[r2SCAN] MoW3Se6Te2, atomically thin sheet, +2% uniaxial strain in its plane, at right angles to a shortest lattice vector, other dimensions held (remark: doubtful): electron affinity = 3.5 eV
[LDA] Pd3Co (C2/c): atomic volume = 13 Å^3/atom
[LDA] Hf3SnO8 (Amm2), +3.6% biaxial strain in the (001) plane: atomic volume = 11 Å^3/atom
[LDA] Sr2TiNbO6 (P4/mmm) (remark: without LO-TO splitting): highest optical phonon frequency at Γ = 779 cm^-1